First-principles data

crystal	system	theory	remark	result
loss of one H atom from adsorbed Si₂H₆ to the Mo(110) surface, leaving SiH₃SiH₂* and H*, at an iodine precoverage of 6.2 atoms per nm²	1.12 nm² surface supercell	harmonic transition-state theory on optB88-vdW//rev-vdW-DF2	the same calculation in rev-vdW-DF2 missed its lab check on clean surfaces' barriers; any barrier to entering the layer is left out; the saddle is mainly another motion than the bond's breaking; may be too fast, as any rise to the separated fragments isn't counted; a reactant or product has no intact minimum	log10 of the probability of reaction per impinging gas molecule at 300 °C, provided the layer does not block it -2.1
β-Si3N4(0001) with 6.0 NH2 and 6.0 NH per nm²	reaction N-H* + SiMe(OMe)3 → N-SiMe(OMe)2* + MeOH (first ligand exchange), 1.50 nm² cell	r2SCAN+rVV10	this method missed its lab check on barriers; a higher saddle may lie on the way	forward barrier from the adsorbed state 1.12 eV; barrier height measured from the separated reactants 0.43 eV; E_a,rev (from adsorbed products) 0.68 eV; maximum rise in energy from any state to a later one on the full reaction and desorption profile 1.12 eV
the aqueous half-reaction [Cu(NO3)3(H2O)2]⁻ + e⁻ ⇌ [Cu(NO3)3]²⁻ + 2 H2O	ligand, in any protonation state: nitrate	PBE0-D3(BJ)/SMD//B3LYP-D4 with no outer waters and a literature proton hydration energy	the same calculation in ωB97M-V/SMD missed its lab check; the method's mean absolute error on like measurements is 0.38 V	standard electrode potential vs SHE 0.31 V
the second transition state in the aqueous cleavage of the Zr-O bond of Zr(OSiH3)2(OH)-OSiH3 (a cluster model of a silicate of Zr) by HCl	3 further explicit waters, etchant at 1 mol/L, its parts already together, a path on which the metal first binds the new group; at this point: 3 H transfers	ωB97M-V/SMD//B3LYP-D4	-	Wiberg bond index of the Zr–O bond to the leaving group 0.53; IAO charge on the central Zr atom 1.63 e; IAO charge on the leaving O -0.97 e